Computed values

| compound | symmetry | case | theory | CBM depth below vacuum [eV] | expt. |
|---|---|---|---|---|---|
| Sr₂TiSnO₆(100) surface | I4/m, No. 87 | 11.3 Å slab | GGA-PBE | 3.5 | - |
| InN | F-43m | (110) surface, 8.9 Å film | GGA-PBE | 4.8 | InN (P63mc): electron affinity = 5.8 eV |
| Bi₂Sb₄Se₃Te₆ | C2/m, No. 12 | sheet, 2-layer slab | r2SCAN+D4 | 4.3 | - |
| ordered GaSe₀.₅S₀.₅ | P3̄m1, No. 164 | sheet, 2-layer slab | PBEsol+D3(BJ) | 3.7 | - |
| rhombohedral Sb₂Se₃ | - | sheet, 1-layer | r2SCAN+D3(BJ) | 4.8 | Sb2Se3 (Pnma): electron affinity = 4.15 eV |
| zinc-blende HgTe(110) surface | - | 9.2 Å slab | GGA-PBEsol | 4.3 | HgTe (F-43m): electron affinity = 5.5 eV |
| ordered Al₀.₂₅Ga₀.₇₅As(010) surface | Cm, No. 8 | 6.0 Å slab | DFT-LDA | 4.8 | - |
| vacancy-ordered double perovskite Rb₂SnCl₆(111) surface | - | 17.5 Å slab | rSCAN | 4.1 | - |
| CdSiO₃(100) surface | C2/m, No. 12 | 6.7 Å slab | DFT-LDA | 5.2 | - |
| Ga₂Al₂GeO₈(001) surface | C2/m, No. 12 | 7.6 Å slab | GGA-PBE | 5.4 | - |
| HfZrO4 | Pmmn | (100) surface, 7.1 Å film | GGA-PBE | 2.3 | - |
| Si2CGe | P3m1 | (11-20) surface, 8.6 Å film | GGA-PBEsol | 4.5 | - |